We ran r²SCAN+rVV10 on Mn on Mg's site in MgZnSe2 (P-4m2) (an ordered alloy) and found that its Bader charge of the Mn atom (defect charge +1) is 1.17 e and its Bader charge of the Mn atom (defect charge 0) is 1.13 e.